Computed values

## monoclinic ZrO2, Ta_Zr–Cl_O center, charge -1, spin 1/2, on the O site with 3 Zr at a mean 2.09 Å, about C1 symmetry, nucleus: Zr with 7 O at 2.07 to 2.30 Å, 3.39 Å from the atom with the most spin
r2SCAN on HSE06 geometries results
remark: not checked against measurements; this charge is never the stable one
CQ(⁹¹Zr): -23.5 MHz